Simulation summary

With r2SCAN+rVV10, we obtain for (cyclopentadienyl)tris(dimethylamido)hafnium adsorbed on a full inhibitor layer of trimethoxy(phenyl)silane (bound by SiPh(OMe)3 → SiC9H13O3* + ½ H2; 1.3 per nm²), less one molecule per cell, on bare tungsten(110) (surface cell area 1.48 nm²) a shortest distance from the molecule's Hf to the surface's W of 3.13 Å, a shortest distance from the molecule's N to the surface's W of 2.27 Å, a height of the precursor's Hf above the undisturbed layer's top heavy atom of -2.5 Å and a net Bader charge of the adsorbed molecule of -0.33 e.